{"formula": "InGaZnO₄", "sg": "P2/m, monoclinic", "case": "Ag_{Ga}, Ga and Zn ordered in rows, charge -1, spin 1/2, about Cs symmetry, nucleus: O with 2 Zn at 1.91 Å, 1 Ga at 1.96 Å and 1 Ag at 2.23 Å, 2.23 Å from the atom with the most spin", "xc": "DD-PBE0 on HSE06 geometries", "isotropic hyperfine interaction with the oxygen-17 nucleus [MHz]": -23.5, "oxygen-17 anisotropic hyperfine constant b, defined by A∥ = a + 2b [MHz]": -11.5, "electric quadrupole interaction constant eQV_zz/h of O-17 [MHz]": 0.47, "net spin within the atom's Voronoi cell [electrons]": 0.062}
{"formula": "alpha-Al₂O₃", "case": "Y_{Al}, charge +1, spin 1/2, about C1 symmetry, nucleus: O with 4 Al at 1.87 to 2.01 Å, 2.49 Å from the atom with the most spin", "xc": "DFT-HSE06", "isotropic hyperfine interaction with the oxygen-17 nucleus [MHz]": -11.8, "oxygen-17 anisotropic hyperfine constant b, defined by A∥ = a + 2b [MHz]": -15.5, "net spin within the atom's Voronoi cell [electrons]": 0.087, "l = 0 projected spin population in the atom's PAW sphere [electrons]": 0.002, "atomic p spin population ρ_p (PAW sphere) [electrons]": 0.078}